Calculated properties

When Ca2Ge7O16 [P-4b2] is calculated with HSE06, the calculated E_g (direct) is 5.11 eV, the calculated E_gap with SO coupling is 5.08 eV, the volumetric mass density is 4.65 g cm⁻³ and the formation energy with respect to competing phases is -15 meV per atom. Measurements on it find an optical gap of 5.5 eV (powder, diffuse reflectance).
When CsAsS [R-3] is calculated with HSE06, the calculated E_g (direct) is 2.53 eV.
When PbBi5O7(NO3)4F [P1] is calculated with HSE06, the calculated E_g (direct) is 2.66 eV and the calculated E_gap with SO coupling is 2.38 eV.
When BiOCl [R-3m] is calculated with r2SCAN+rVV10, the calculated E_g (direct) is 3.26 eV. Measurements on BiOCl (P4/nmm) find a smallest direct gap of 3.5 eV (298 K, optical absorption).
We ran HSE06 on TlYS2 [R-3m] and found that its calculated E_g (direct) is 3.25 eV and its calculated E_gap with SO coupling is 1.92 eV.
When InSbO4 [P21/c] is calculated with HSE06, the calculated E_g (direct) is 2.81 eV and the calculated E_gap with SO coupling is 2.81 eV.
We ran HSE06 on K4Zn3H2F8 [I4/mmm] and found that its calculated E_g (direct) is 6.27 eV.
We ran r2SCAN+rVV10 on NaSiTe2 [P-1] and found that its calculated E_g (direct) is 1.20 eV.